First-principles data

r2SCAN + SOC predicts that C18H16N2 (P-1) has a r2SCAN E_g w/ SOC of 2.24 eV.

r2SCAN + SOC predicts that KSb4O6I (P6/mmm) has a r2SCAN E_g w/ SOC of 2.72 eV.

r2SCAN + SOC predicts that Rb2PtCl6 (Fm-3m) has a r2SCAN E_g w/ SOC of 1.91 eV.

r2SCAN + SOC gives LaAuS2 (Pc) a r2SCAN E_g w/ SOC of 1.87 eV.

r2SCAN + SOC gives PdN2F2 (C2/m) a r2SCAN E_g w/ SOC of 1.08 eV.

r2SCAN + SOC gives SrCu2SiSe4 (I222) a r2SCAN E_g w/ SOC of 0.65 eV.

r2SCAN + SOC predicts that Na3Mg2SbO6 (C2/m) has a r2SCAN E_g w/ SOC of 4.10 eV.

r2SCAN + SOC gives Mg2SBr2 (R-3m) a r2SCAN E_g w/ SOC of 4.55 eV.

r2SCAN + SOC gives Rb2NaVSe4 (Fddd) a r2SCAN E_g w/ SOC of 1.48 eV.

r2SCAN + SOC gives CuBe2GaTe4 (I-42m) a r2SCAN E_g w/ SOC of 0.87 eV.

r2SCAN + SOC gives C6H18Cl2N6Pt (P2_1/c) a r2SCAN E_g w/ SOC of 3.02 eV.

r2SCAN + SOC gives C11H12Cl2 (P-1) a r2SCAN E_g w/ SOC of 4.34 eV.

r2SCAN + SOC predicts that CsInThCl6 (P-31c) has a r2SCAN E_g w/ SOC of 3.83 eV.

r2SCAN + SOC gives Hg2Ge2AsP3 (C2) a r2SCAN E_g w/ SOC of 0.08 eV.

r2SCAN + SOC gives CsUO3Br (P21/m) a r2SCAN E_g w/ SOC of 1.65 eV.

r2SCAN + SOC gives C18H9BO3 (C2/c) a r2SCAN E_g w/ SOC of 2.83 eV.